Calculated properties

Calculations on Ce₂Ni₃ZnSi₄ (P-4m2) with r2SCAN yield a formation energy of -0.76 eV per atom.

Calculations on Co5Rh (Cm) with PBEsol yield a formation energy of 0.04 eV per atom.

With r2SCAN+U, we obtain for TmVO4 (I41/amd) a formation energy of -3.26 eV per atom.

With r2SCAN, we obtain for Gd2GeO5 (P21/c) a formation energy of -3.09 eV per atom.